DFT results

formula; symmetry; case; functional; magnetization M [μ_B/atom]; measured
Pb2ZrRuO6; Fm-3m; -; WC; 0.20; -
CrMnO4; Cmmm; -; DFT (PBE); 0.16; Mn0.5Cr0.5O2 (alloy, orthorhombically distorted rutile, CaCl2 type, Pnnm): saturation moment per atom = 0.107 μB
HfCrN2; P-3m1; -; DFT (PBEsol); 0.59; -
NbCo; Pm-3m; -; DFT (PBEsol); 0.85; -
ErNb; P-6m2; on the lattice of ErHf; PBEsol+U; 1.44; -
Co3NiCu3Ag; P-6m2; -; LAK; 0.78; -
MnZnSe2; C2/m; -2% biaxial strain in the (001) plane; DFT (PBEsol); 0.00; -
NiClI; -; sheet; LDA+U; 0.67; -